Computed values

- Co₅Cu₂ in #71: EAM (force field) atomic volume 11.3 Å³ per atom
- Cu₃Al₄ in #166: r2SCAN+D3(BJ) atomic volume 13.4 Å³ per atom
- ordered CdS₀.₆Se₀.₂Te₀.₂ in #44: r2SCAN atomic volume 27.9 Å³ per atom
- YTaN2O in Ima2: r2SCAN atomic volume 12.4 Å³ per atom
- FeCo₅Al₄ in #123: PBEsol atomic volume 11.2 Å³ per atom
- Ba₃As₂O₂Se₆ in #164: r2SCAN atomic volume 29.3 Å³ per atom
- ordered Ba₂InTe₀.₅Se₃.₅ in #1: PET-OMAD-S (machine-learned potential) atomic volume 31.3 Å³ per atom
- Ga₃S₄ in #12: r2SCAN+D3(BJ) atomic volume 18.3 Å³ per atom